Simulation summary

AuAgSe (space group C2/m) / DFT-r2SCAN / shear modulus of elasticity: 14 GPa / Young's modulus: 37 GPa
RhFeCa3O6 (space group R-3c) / DFT-r2SCAN / shear modulus of elasticity: 68 GPa / Young's modulus: 174 GPa
ZnBaAsH (space group P4/nmm) / r2SCAN+rVV10 / shear modulus of elasticity: 30 GPa / Young's modulus: 75 GPa
kusachiite (bismuth cuprate) / r2SCAN+rVV10 / shear modulus of elasticity: 29 GPa / Young's modulus: 76 GPa
Zn7CaO8 (space group P3m1) / DFT-r2SCAN / shear modulus of elasticity: 36 GPa / Young's modulus: 98 GPa
Sc7As2Te2 (space group Imm2) / r2SCAN+rVV10 / shear modulus of elasticity: 48 GPa / Young's modulus: 119 GPa
Au2CuAsTe4 (space group I-42m) / r2SCAN+rVV10 / shear modulus of elasticity: 13 GPa / Young's modulus: 36 GPa
wurtzite GaAs (space group P63mc) / r2SCAN+rVV10 / shear modulus of elasticity: 47 GPa / Young's modulus: 117 GPa; vs measured: GaAs (phase not stated): shear modulus 46.6 GPa (isotropic average); GaAs (zincblende, F-43m): Young's modulus 120 GPa
TiCu2Cs2Se4 (space group P42/mcm) / DFT-r2SCAN / shear modulus of elasticity: 19 GPa / Young's modulus: 48 GPa
BiLa3Se6 (space group Cmc21) / DFT-r2SCAN / shear modulus of elasticity: 20 GPa / Young's modulus: 52 GPa
Zn9Pd4 (space group I-42m) / DFT-r2SCAN / shear modulus of elasticity: 36 GPa / Young's modulus: 98 GPa
Mg2Cs2Te3 (space group C2/m) / r2SCAN+rVV10 / shear modulus of elasticity: 10 GPa / Young's modulus: 25 GPa
ZnZr2N (space group Cmcm) / DFT-r2SCAN / shear modulus of elasticity: 93 GPa / Young's modulus: 232 GPa
Nb3P (space group I-4) / DFT-r2SCAN / shear modulus of elasticity: 78 GPa / Young's modulus: 207 GPa
Al2BaSe2S2 (space group Cccm) / r2SCAN+rVV10 / shear modulus of elasticity: 21 GPa / Young's modulus: 53 GPa
Cd4RbAs3 (space group R-3m) / DFT-r2SCAN / shear modulus of elasticity: 21 GPa / Young's modulus: 53 GPa